Q: What does r²SCAN give for Mg<sub>4</sub>PtCu (No. 97)?
A: The orbital-resolved DOS at E<sub>F</sub> for Pt 5d (eV⁻¹ per Pt atom) is 0.17 and the orbital-resolved DOS at E<sub>F</sub> for Cu 3d (eV⁻¹ per Cu atom) is 0.052.

Q: What does r²SCAN give for La2Ru2Si (C2/c)?
A: The orbital-resolved DOS at E<sub>F</sub> for La 5d (eV⁻¹ per La atom) is 0.48, the orbital-resolved DOS at E<sub>F</sub> for La 4f (eV⁻¹ per La atom) is 0.062, the orbital-resolved DOS at E<sub>F</sub> for Ru 4d (eV⁻¹ per Ru atom) is 0.58 and the orbital-resolved DOS at E<sub>F</sub> for Si 3p (eV⁻¹ per Si atom) is 0.43.

Task: estimate the r²SCAN result for HfRuAl<sub>5</sub> (No. 123).
Answer: orbital-resolved DOS at E<sub>F</sub> for Hf 5d (eV⁻¹ per Hf atom) 0.61, orbital-resolved DOS at E<sub>F</sub> for Ru 4d (eV⁻¹ per Ru atom) 0.58 and orbital-resolved DOS at E<sub>F</sub> for Al 3p (eV⁻¹ per Al atom) 0.20

Q: What does r²SCAN give for ScAg<sub>2</sub> (No. 63)?
A: The orbital-resolved DOS at E<sub>F</sub> for Sc 3d (eV⁻¹ per Sc atom) is 0.88 and the orbital-resolved DOS at E<sub>F</sub> for Ag 4d (eV⁻¹ per Ag atom) is 0.049.

Q: What does r2SCAN+rVV10 give for PdVTe2 (Pmna)?
A: The orbital-resolved DOS at E<sub>F</sub> for Pd 4d (eV⁻¹ per Pd atom) is 0.20, the orbital-resolved DOS at E<sub>F</sub> for V 3d (eV⁻¹ per V atom) is 0.66, the orbital-resolved DOS at E<sub>F</sub> for Te 5s (eV⁻¹ per Te atom) is 0.008 and the orbital-resolved DOS at E<sub>F</sub> for Te 5p (eV⁻¹ per Te atom) is 0.25.

Task: estimate the r²SCAN result for RhPdPtSb (No. 129).
Answer: orbital-resolved DOS at E<sub>F</sub> for Rh 4d (eV⁻¹ per Rh atom) 0.50, orbital-resolved DOS at E<sub>F</sub> for Pd 4d (eV⁻¹ per Pd atom) 0.31, orbital-resolved DOS at E<sub>F</sub> for Pt 5d (eV⁻¹ per Pt atom) 0.28, orbital-resolved DOS at E<sub>F</sub> for Sb 5s (eV⁻¹ per Sb atom) 0.035 and orbital-resolved DOS at E<sub>F</sub> for Sb 5p (eV⁻¹ per Sb atom) 0.19

Q: What does r²SCAN give for CaHfAsP (R3m)?
A: The orbital-resolved DOS at E<sub>F</sub> for Ca 3d (eV⁻¹ per Ca atom) is 0.074, the orbital-resolved DOS at E<sub>F</sub> for Hf 5d (eV⁻¹ per Hf atom) is 0.15, the orbital-resolved DOS at E<sub>F</sub> for As 4s (eV⁻¹ per As atom) is 0.001, the orbital-resolved DOS at E<sub>F</sub> for As 4p (eV⁻¹ per As atom) is 0.098 and the orbital-resolved DOS at E<sub>F</sub> for P 3p (eV⁻¹ per P atom) is 0.080.

Q: What does r²SCAN give for Ti<sub>6</sub>CuP<sub>2</sub> (No. 189)?
A: The orbital-resolved DOS at E<sub>F</sub> for Ti 3d (eV⁻¹ per Ti atom) is 0.92, the orbital-resolved DOS at E<sub>F</sub> for Cu 3d (eV⁻¹ per Cu atom) is 0.18 and the orbital-resolved DOS at E<sub>F</sub> for P 3p (eV⁻¹ per P atom) is 0.059.

Q: What does r2SCAN+rVV10 give for Ca<sub>5</sub>Y<sub>3</sub>Se<sub>8</sub> (No. 166)?
A: The orbital-resolved DOS at E<sub>F</sub> for Ca 3d (eV⁻¹ per Ca atom) is 0.29, the orbital-resolved DOS at E<sub>F</sub> for Y 4d (eV⁻¹ per Y atom) is 1.04 and the orbital-resolved DOS at E<sub>F</sub> for Se 4p (eV⁻¹ per Se atom) is 0.054.

Task: estimate the r²SCAN result for TiCoNiIn (No. 216).
Answer: orbital-resolved DOS at E<sub>F</sub> for Ti 3d (eV⁻¹ per Ti atom) 0.55, orbital-resolved DOS at E<sub>F</sub> for Co 3d (eV⁻¹ per Co atom) 0.099, orbital-resolved DOS at E<sub>F</sub> for Ni 3d (eV⁻¹ per Ni atom) 0.21, orbital-resolved DOS at E<sub>F</sub> for In 5s (eV⁻¹ per In atom) 0.006 and orbital-resolved DOS at E<sub>F</sub> for In 5p (eV⁻¹ per In atom) 0.11

Task: estimate the r²SCAN result for Ti<sub>4</sub>Ta<sub>3</sub>Nb<sub>4</sub> (No. 12).
Answer: orbital-resolved DOS at E<sub>F</sub> for Ti 3d (eV⁻¹ per Ti atom) 1.32, orbital-resolved DOS at E<sub>F</sub> for Ta 5d (eV⁻¹ per Ta atom) 0.94 and orbital-resolved DOS at E<sub>F</sub> for Nb 4d (eV⁻¹ per Nb atom) 1.15

Task: estimate the r²SCAN result for La<sub>2</sub>MgCo<sub>9</sub> (No. 160).
Answer: orbital-resolved DOS at E<sub>F</sub> for La 5d (eV⁻¹ per La atom) 0.44, orbital-resolved DOS at E<sub>F</sub> for La 4f (eV⁻¹ per La atom) 0.11 and orbital-resolved DOS at E<sub>F</sub> for Co 3d (eV⁻¹ per Co atom) 0.95

Task: estimate the r²SCAN result for Mn<sub>5</sub>Si<sub>2</sub> (No. 92).
Answer: orbital-resolved DOS at E<sub>F</sub> for Mn 3d (eV⁻¹ per Mn atom) 0.69 and orbital-resolved DOS at E<sub>F</sub> for Si 3p (eV⁻¹ per Si atom) 0.21

Task: estimate the r²SCAN result for ordered Sc<sub>2</sub>Ga<sub>2.5</sub>Al<sub>0.5</sub> (No. 83).
Answer: orbital-resolved DOS at E<sub>F</sub> for Sc 3d (eV⁻¹ per Sc atom) 0.74, orbital-resolved DOS at E<sub>F</sub> for Ga 4s (eV⁻¹ per Ga atom) 0.032, orbital-resolved DOS at E<sub>F</sub> for Ga 4p (eV⁻¹ per Ga atom) 0.25 and orbital-resolved DOS at E<sub>F</sub> for Al 3p (eV⁻¹ per Al atom) 0.16

Q: What does r²SCAN give for Hf<sub>3</sub>CP (No. 63)?
A: The orbital-resolved DOS at E<sub>F</sub> for Hf 5d (eV⁻¹ per Hf atom) is 0.48, the orbital-resolved DOS at E<sub>F</sub> for C 2p (eV⁻¹ per C atom) is 0.077 and the orbital-resolved DOS at E<sub>F</sub> for P 3p (eV⁻¹ per P atom) is 0.060.

Q: What does r²SCAN give for Sc<sub>5</sub>GeS<sub>4</sub> (No. 87)?
A: The orbital-resolved DOS at E<sub>F</sub> for Sc 3d (eV⁻¹ per Sc atom) is 0.69, the orbital-resolved DOS at E<sub>F</sub> for Ge 4s (eV⁻¹ per Ge atom) is 0.004, the orbital-resolved DOS at E<sub>F</sub> for Ge 4p (eV⁻¹ per Ge atom) is 0.13 and the orbital-resolved DOS at E<sub>F</sub> for S 3p (eV⁻¹ per S atom) is 0.056.

Q: What does r²SCAN give for ScIrSi3 (I4mm)?
A: The orbital-resolved DOS at E<sub>F</sub> for Sc 3d (eV⁻¹ per Sc atom) is 0.38, the orbital-resolved DOS at E<sub>F</sub> for Ir 5d (eV⁻¹ per Ir atom) is 0.21 and the orbital-resolved DOS at E<sub>F</sub> for Si 3p (eV⁻¹ per Si atom) is 0.16.

Task: estimate the r²SCAN result for Ca<sub>2</sub>RuB<sub>10</sub> (No. 55).
Answer: orbital-resolved DOS at E<sub>F</sub> for Ca 3d (eV⁻¹ per Ca atom) 0.11, orbital-resolved DOS at E<sub>F</sub> for Ru 4d (eV⁻¹ per Ru atom) 0.64 and orbital-resolved DOS at E<sub>F</sub> for B 2p (eV⁻¹ per B atom) 0.18

Task: estimate the r²SCAN result for MnRh2Zn (Fm-3m).
Answer: orbital-resolved DOS at E<sub>F</sub> for Mn 3d (eV⁻¹ per Mn atom) 0.44, orbital-resolved DOS at E<sub>F</sub> for Rh 4d (eV⁻¹ per Rh atom) 0.80 and orbital-resolved DOS at E<sub>F</sub> for Zn 3d (eV⁻¹ per Zn atom) 0.017

Q: What does r²SCAN give for La<sub>2</sub>ScAgO (No. 123)?
A: The orbital-resolved DOS at E<sub>F</sub> for La 5d (eV⁻¹ per La atom) is 1.23, the orbital-resolved DOS at E<sub>F</sub> for La 4f (eV⁻¹ per La atom) is 0.12, the orbital-resolved DOS at E<sub>F</sub> for Sc 3d (eV⁻¹ per Sc atom) is 1.16, the orbital-resolved DOS at E<sub>F</sub> for Ag 4d (eV⁻¹ per Ag atom) is 0.13 and the orbital-resolved DOS at E<sub>F</sub> for O 2p (eV⁻¹ per O atom) is 0.027.

Task: estimate the r²SCAN result for V<sub>2</sub>PtSi<sub>2</sub> (No. 127).
Answer: orbital-resolved DOS at E<sub>F</sub> for V 3d (eV⁻¹ per V atom) 0.31, orbital-resolved DOS at E<sub>F</sub> for Pt 5d (eV⁻¹ per Pt atom) 0.026 and orbital-resolved DOS at E<sub>F</sub> for Si 3p (eV⁻¹ per Si atom) 0.022

Task: estimate the r²SCAN result for YNiC<sub>2</sub> (No. 38).
Answer: orbital-resolved DOS at E<sub>F</sub> for Y 4d (eV⁻¹ per Y atom) 0.43, orbital-resolved DOS at E<sub>F</sub> for Ni 3d (eV⁻¹ per Ni atom) 0.28 and orbital-resolved DOS at E<sub>F</sub> for C 2p (eV⁻¹ per C atom) 0.14

Task: estimate the r²SCAN result for Sr<sub>2</sub>Ni<sub>4</sub>Sb<sub>3</sub>As (No. 115).
Answer: orbital-resolved DOS at E<sub>F</sub> for Sr 4d (eV⁻¹ per Sr atom) 0.36, orbital-resolved DOS at E<sub>F</sub> for Ni 3d (eV⁻¹ per Ni atom) 0.71, orbital-resolved DOS at E<sub>F</sub> for Sb 5s (eV⁻¹ per Sb atom) 0.039, orbital-resolved DOS at E<sub>F</sub> for Sb 5p (eV⁻¹ per Sb atom) 0.44, orbital-resolved DOS at E<sub>F</sub> for As 4s (eV⁻¹ per As atom) 0.084 and orbital-resolved DOS at E<sub>F</sub> for As 4p (eV⁻¹ per As atom) 0.34

Task: estimate the r²SCAN result for ordered Zr<sub>2</sub>Ga<sub>2.5</sub>Al<sub>0.5</sub> (No. 83).
Answer: orbital-resolved DOS at E<sub>F</sub> for Zr 4d (eV⁻¹ per Zr atom) 0.83, orbital-resolved DOS at E<sub>F</sub> for Ga 4s (eV⁻¹ per Ga atom) 0.032, orbital-resolved DOS at E<sub>F</sub> for Ga 4p (eV⁻¹ per Ga atom) 0.20 and orbital-resolved DOS at E<sub>F</sub> for Al 3p (eV⁻¹ per Al atom) 0.21